First-principles data

* TaWMo$_{2}$Se$_{8}$ [Cm, No. 8], Bi at the Mo position (Bi$_{Mo}$) (site 1 of 2), 1/4 substitution: rVV10 electronic density of states near the Fermi level (within about 0.4 eV) 0.518 states/eV per atom
* SrCa$_{2}$Zn$_{9}$ [C2/m, No. 12], Sc at the Ca position (Sc$_{Ca}$), 1/6 substitution: PBEsol electronic density of states near the Fermi level (within about 0.4 eV) 0.448 states/eV per atom